With r2SCAN with HSE06 band edges, we obtain for Ca vacancy in Ca3SiO (Imma) (site 8g at 0.25 0.52 0.25, in the growth that favours it most) a defect formation energy with EF halfway between the VBM and CBM of 0.88 eV.